Simulation summary

trigonal barium silver sulfide BaAg2S2 in No. 164; PBE+D3(BJ); harmonic mean of the directional hole effective masses: 0.336 m_0
Heusler MgNi2In in No. 225; DFT (r2SCAN); density of states N(E) averaged over approximately EF ± 0.2 eV: 0.576 states/eV per atom; Fermi-surface average of vF: 5.900 10⁵ m/s
Cd2SSe in P3m1, +3% uniaxial strain along [0001]; DFT-PBE; a: 4.253 Å; length of lattice vector c: 7.216 Å; density ρ: 4.933 g/cm^3; average nearest-neighbor distance: 2.616 Å; shortest center-to-vertex distance in the Se coordination polyhedron: 2.666 Å; distance from Se to its farthest first-shell neighbor: 2.719 Å
monoclinic Ir3Ni5Ge2Si6 in No. 6, ε_biax = +1% in the (001) plane; DFT-PBE; distance from Ni to its farthest first-shell neighbor: 2.978 Å; strain perpendicular to the (001) plane: -1.086 %
rhombohedral Li4Tl2CSe in No. 166; DFT-PBE; formation energy per atom: 0.0 eV per atom
trigonal Pt-Ni-Cu-Al compound Pt2NiCuAl5 in No. 156, -0.75% uniaxial deformation along [0001]; DFT-PBEsol; mean atomic volume: 16 Å3/atom
InWO3 in Pm-3m, -1.5% uniaxial strain along [001]; DFT-PBEsol (remark: doubtful); density of states N(E) averaged over approximately EF ± 0.2 eV: 0.241 states/eV per atom
orthorhombic palladium copper antimonide Pd3Cu3Sb2 in No. 25; PET-OMat-S (machine-learned potential); bulk modulus B0: 126 GPa
hexagonal YNbN2S in No. 187, +1% uniaxial deformation along [0001]; MACE-MPA-0 (machine-learned potential); mean atomic volume: 15 Å3/atom
orthorhombic manganese cobalt phosphide MnCoP in No. 62; DFT (LDA); density of states N(E) averaged over approximately EF ± 0.4 eV: 0.492 states/eV per atom; spin polarization around the Fermi energy: -20.32 %; maximum local spin moment: 2.836 μB
BaMg2Pb2 in P4/nmm, +1.5% biaxial strain in the (001) plane; DFT-PBE; density of states N(E) averaged over approximately EF ± 0.2 eV: 0.291 states/eV per atom
Co3NiSi8 in Cmmm, at 5 GPa; DFT-PBEsol; a: 7.457 Å; b lattice parameter: 10.57 Å; length of lattice vector c: 3.732 Å; density ρ: 5.197 g/cm^3; average nearest-neighbor distance: 2.275 Å; shortest center-to-vertex distance in the Ni coordination polyhedron: 2.302 Å
EuSrSeTe in R3m, -3% uniaxial strain along [0001]; DFT-PBE; total magnetic moment per atom: 1.7 μB/atom
tetragonal Ir-Ni compound IrNi2 in No. 140; PET-OMat-S (machine-learned potential); Γ-point frequency of the computational cell's topmost phonon branch: 282.2 1/cm
La2FeAlO6 in Fm-3m; DFT-PBE (remark: not the ground state); formation energy per atom: -2.8 eV per atom
WMoS4, sheet, +2% uniaxial strain in its plane, at right angles to a shortest lattice vector; HSE03; calculated E_gap: 2.1 eV
Nb6BC3 in Amm2; DFT-PBEsol; density of states N(E) averaged over approximately EF ± 0.2 eV: 0.411 states/eV per atom
tetragonal Be-Fe-Ni compound BeFeNi2 in No. 123, biaxially strained by +2.25% in the (001) plane, cell otherwise fixed; DFT-PBE; total magnetic moment per atom: 0.8 μB/atom
TlBiSe2 in R-3m, at 3 GPa; MACE-MPA-0 (machine-learned potential); mean atomic volume: 29 Å3/atom
monoclinic SnGeSi4N8 in No. 6; DFT-PBE; conduction-band effective mass: 0.43 m_0
Ge2SiN4 in I-42d, -1% biaxial strain in the (001) plane; DFT (LDA) (remark: doubtful); harmonic mean of the directional hole effective masses: 1.391 m_0
27R-carborundum, -1% uniaxial deformation along [1-100]; DFT-PBEsol; calculated E_gap: 1.8 eV; vs expt.: unstrained SiC (4H, P63mc): band gap = 3.26 eV (300 K)
tetragonal lead titanium ruthenium oxide Pb2TiRuO6 in No. 123; DFT-PBE (remark: without LO-TO splitting); highest Γ-point phonon frequency: 645 1/cm
orthorhombic indium gallium arsenide InGa2As3 in No. 44; DFT-PBE; bulk modulus B0: 56 GPa
orthorhombic Au-Ag-In compound AuAg12In3 in No. 47; DFT-PBEsol; density of states N(E) averaged over approximately EF ± 0.4 eV: 0.291 states/eV per atom
Ca2RuNbO6 in I4/m; SCAN; density of states N(E) averaged over approximately EF ± 0.2 eV: 0.247 states/eV per atom; spin polarization around the Fermi energy: -99.58 %; maximum local spin moment: 0.798 μB
tetragonal zirconium oxide (ZrO2) in No. 137, ε_biax = +1.5% in the (001) plane; r²SCAN+SOC; calculated E_gap: 4.3 eV; vs expt.: unstrained ZrO2 (tetragonal, P42/nmc): band gap = 5.8 eV
trigonal ordered Ge1.5Si1.5N4 in No. 159, ε_biax = +2% in the (0001) plane; DFT (r2SCAN); mean atomic volume: 12 Å3/atom
monoclinic ordered NiGe0.5Si0.5 in No. 6; DFT-PBE; a: 5.785 Å; b lattice parameter: 3.219 Å; length of lattice vector c: 8.113 Å; density ρ: 7.196 g/cm^3; average nearest-neighbor distance: 2.367 Å; conventional unit-cell parameter β: 92.18 degrees
orthorhombic InBAsP in No. 25; DFT-PBE; density ρ: 4.955 g/cm^3; average nearest-neighbor distance: 2.223 Å; a: 3.629 Å; b lattice parameter: 3.736 Å; length of lattice vector c: 5.723 Å; average distance from the B site to its 4 nearest neighbors: 2.138 Å
tetragonal erbium orthoniobate (ErNbO4) in No. 119, ε_biax = -2% in the (001) plane; DFT-PBEsol; total magnetic moment per atom: 0.5 μB/atom
V2TaNbO8 in C2/m, +3% biaxial strain in the (100) plane; DFT (LDA); distance from O to its farthest first-shell neighbor: 2.014 Å; strain perpendicular to the (100) plane: -4.106 %